Calculated properties

Q: What does HSE06 on r²SCAN geometries give for an O atom (bonded to 2 In and 1 Ga; 2.81 Å from the defect) at an O vacancy (charge +2; the missing O was bonded to 1 In and 2 Ga; nearest metals Ga at 1.9 Å, Ga at 2.0 Å, In at 2.4 Å, Ga at 3.3 Å and Ga at 3.5 Å) in low-density a-InGaZnO₄ model with ρ = 4.75 g·cm⁻³ (remark: such values missed their lab check; a learned potential made the glass)?
A: The ¹⁷O quadrupole coupling C_Q (eQV_zz/h) is 5.62 MHz.